First-principles data

- GaN(0001), with OH on three in four of the top Ga atoms and H2O on the rest, reaction O-H* + ZnEt2 → O-ZnEt* + C2H6 (first ligand exchange), surface supercell of 1.05 nm²: HSE06-D3(BJ)//r²SCAN+rVV10 (remark: not checked against measurements; the polar slab has an unscreened field) precursor-state adsorption energy before reaction (negative = bound) -0.62 eV